Calculated properties

PET-MAD-S 1.6 (machine-learned potential) run on sodium tetrachloroindate (NaInCl₄) (#166) finished: lowest optical phonon frequency at Γ (imaginary shown as negative) = -86.62 cm⁻¹